DFT results

* a free-standing (100) film of 6 cation layers cut from antipolar orthorhombic (Pbca) ZrO2, indexed on a 10.1 × 5.3 × 5.1 Å cell, at +1.5% biaxial strain, bare: r2SCAN+rVV10 (remark: the same calculation in HSE06 missed its lab check; the k-mesh can miss a band edge) ionisation energy (from the bulk band edge, mean of both faces) 7.87 eV
* polar o-phase (Pca21) Hf0.5Zr0.5O2 (111) film with 3 layers of metal ions and vacuum on both sides, polar axis c, Hf and Zr in alternate planes, in-plane lattice relaxed, with areas as cut, bare: one-shot HSE06 on r2SCAN+rVV10 orbitals and geometries (remark: this method missed its lab check; the k-mesh can miss a band edge) ionisation energy (from the bulk band edge, polarization's positive face) 7.42 eV, ionisation energy (from the bulk band edge, polarization's negative face) 8.62 eV
* a free-standing (110) film of 3 cation layers cut from cubic (Fm-3m) HfO2, bare, held to its symmetry: r2SCAN+rVV10 (remark: not checked against measurements; keeps its phase only while its symmetry is held; the k-mesh can miss a band edge) ionisation energy (mean of both faces) 4.38 eV, electron affinity (mean of both faces) 1.73 eV, calculated band gap (counting any surface states) 2.65 eV